Computed values

When the (10-10) surface of BaO (barium monoxide) [P63/mmc, hexagonal] (15.6 Å thick film) is calculated with HSEsol, the E_vac − E_VBM is 3.6 eV. Experimentally, BaO (Fm-3m) has an ionisation energy of 5 eV (photoemission threshold).
We ran HSE06 on the (010) surface of Na2CrF4 [P21/c, monoclinic] (14.0 Å thick film) and found that its E_vac − E_VBM is 4.3 eV.